Computed values

Task: estimate the rVV10 result for the (110) surface of HfZrN2 in P4/mmm (9.0 Å film).
Answer: work function Φ 2.8 eV

Q: What does LAK give for a neutral Ti vacancy (next to 6 N) in Ti2NbCN2 in P3m1 (24-atom cell, from the pure elements) (remark: doubtful: it includes the strain energy of another functional's geometry)?
A: The defect formation enthalpy ΔHf is 2.9 eV.

Task: estimate the DFT (PBEsol) result for SnCuMn₂ in Ama2, orthorhombic.
Answer: DOS within ~0.2 eV of EF 0.768 states/eV per atom, near-EF spin polarization -1.86 % and maximum atom-resolved spin moment 2.503 μB

Task: estimate the WC result for a neutral As vacancy (site 2 of 2) in Ga3PAs2 in P3m1 (24-atom cell).
Answer: computed E_gap (HOMO-LUMO) 0.000 eV

Q: What does DFT (PBEsol) give for MoW₆ in C2/m, monoclinic?
A: The B0 is 318 GPa.

Q: What does DFT (PBEsol) give for S substituting for Cl (SCl) (4-fold site) in Sc₂PCl₃ in P4/mmm, tetragonal (dopant: S, 16.7%)?
A: The a-axis lattice constant is 5.171 angstrom, the c-axis length is 4.933 angstrom, the mean distance between the dopant and its 4 nearest neighbours is 2.511 angstrom and the change in cell volume per atom is 0.194 %.

Task: estimate the vdW-DF2 result for the (110) surface of L10 NiFe in P4/mmm (5.3 Å film).
Answer: total magnetic moment per atom 1.7 μB/atom

Q: What does DFT (PBE) give for the (11-20) facet of AlYO₃ in R-3c, rhombohedral (8.0 Å thick)?
A: The VBM depth below vacuum is 6.4 eV.

Q: What does PBE+D3(BJ) give for an atomically thin sheet of WNbTe₄ in Pmn2₁, orthorhombic (2 layers thick)?
A: The DOS within ~0.2 eV of EF is 0.394 states/eV per atom.

Task: estimate the RPBE result for Ga₂CrNb₅ in P-4m2, tetragonal (remark: doubtful: it includes the strain energy of another functional's geometry).
Answer: ΔEf -0.1 eV per atom

Task: estimate the PBE+D3(BJ) result for a neutral Ti-on-Hf antisite in HfTiSe4 in P-3m1 (24-atom cell, from the pure elements).
Answer: defect formation enthalpy ΔHf 0.6 eV

Q: What does DFT (PBE) give for the (110) facet of PtSnS₄ in Imma, orthorhombic (5.1 Å thick)?
A: The computed band-gap energy is 0.3 eV.

Task: estimate the DFT (PBE) result for the (100) facet of CoHgPd₂O₄ in C2/m, monoclinic (17.7 Å thick).
Answer: computed band-gap energy 0.0 eV

Task: estimate the r2SCAN+D3(BJ) result for Sb substituting for S (SbS) (site 4 of 4) in MoWS₄ in R3m, rhombohedral (1 out of 16).
Answer: substitutional energy 2.6 eV

Q: What does PET-OMAD-S (machine-learned potential) give for the (010) facet of SnPb₄S₃Te₂ in I4mm, tetragonal (9.3 Å thick)?
A: The surface energy σ is 0.2 J/m².

Task: estimate the DFT (PBE) result for Y substituting for Ca in CsCaCl3 in Cmmm (under -1.5% of biaxial strain in the (110) plane (on the ordered crystal's own axes), 16.7% Y).
Answer: cell spin magnetic moment 1 μB and maximum atom-resolved spin moment 0.328 μB

Task: estimate the WC result for the (11-20) surface of LuScSbBi in R3m (8.6 Å film).
Answer: work function Φ 3.9 eV

Task: estimate the DFT (LDA) result for the (100) facet of Zn₂CaGe₂ in P4/nmm, tetragonal (6.3 Å thick) (remark: doubtful: it includes the strain energy of another functional's geometry).
Answer: surface energy σ 1.0 J/m²

Q: What does DFT (PBE) give for Ga substituting for Pb (GaPb) in Pb₂Ag₅O₆ in P-31m, trigonal (1 out of 4)?
A: The DOS within ~0.4 eV of EF is 0.071 states/eV per atom.

Task: estimate the PBE0@PBE result for Mg2B2O5 in P-1.
Answer: computed max. energy gap near EF 7.727 eV and computed E_gap (HOMO-LUMO) 7.727 eV

Task: estimate the HSE06@PBE result for AlBN₂ in P-6m2, hexagonal.
Answer: computed band-gap energy 4.3 eV

Q: What does DFT (PBEsol) give for Hf3Ti2Ga3 in P63/mcm?
A: The DOS within ~0.4 eV of EF is 0.867 states/eV per atom, the near-EF spin polarization is -4.53 % and the maximum atom-resolved spin moment is 0.206 μB.

Q: What does DFT (r2SCAN) give for an atomically thin sheet of Ge₂Sb₄Se₃Te₅ in Cm, monoclinic (number of layers: 1) (remark: doubtful)?
A: The EA is 5.1 eV.

Task: estimate the DFT (PBEsol) result for the (001) surface of Ta3Ge2Si4 in C222 (6.6 Å film).
Answer: work function Φ 4.3 eV

Task: estimate the DFT (r2SCAN) result for a neutral La vacancy (VLa) in anti-ThCr2Si2-type BiLa₂O₂ (pure-element reservoirs, 25-atom supercell).
Answer: defect formation enthalpy ΔHf 7.3 eV

Q: What does DFT (PBE) give for Pb₄InTe₅ in I4/mmm, tetragonal (remark: doubtful: it includes the strain energy of another functional's geometry)?
A: The ΔEf is -0.4 eV per atom.

Task: estimate the DFT (PBEsol) result for NbO2 in I41/a.
Answer: a-axis lattice constant 9.610 angstrom and c-axis length 5.991 angstrom

Q: What does DFT (LDA) give for a (10-10) film of MgCd2Zn3O6 (about 10 Å thick ({11-20} on the underlying hexagonal axes), with Hg for the outermost Cd)?
A: The computed band-gap energy is 1.2 eV.

Task: estimate the PET-OMat-S (machine-learned potential) result for Al substituting for Ge (AlGe) (site 2 of 2) in Pt₂Ge in P31m, trigonal (1 out of 9).
Answer: substitutional energy -1.4 eV

Q: What does DFT (r2SCAN) give for the (11-20) surface of ScTlS2 in P63/mmc (3.8 Å film) (remark: doubtful: it includes the strain energy of another functional's geometry)?
A: The surface energy σ is 0.4 J/m².

Task: estimate the DFT (PBE) result for an atomically thin sheet of YF.
Answer: mean nearest-neighbour distance 2.379 angstrom, thickness d from the bottommost to the topmost atom 5.108 angstrom and avg. distance from F to its 3 NNs 2.379 angstrom

Q: What does HSE06@PBE give for the (100) surface of HfO2 in P42/nmc (5.4 Å film)?
A: The VBM depth below vacuum is 6.0 eV.